Calculated properties

BaY2O4 (#62) by DFT (r2SCAN) → mean surface energy of the equilibrium shape 1.08 J/m², share of the equilibrium shape on its main form of face 26 %, flatness of the equilibrium shape 1.05, elongation of the equilibrium shape 1.11, sphericity of the equilibrium shape 0.92, formation energy of a 5 nm particle -3.449 eV per atom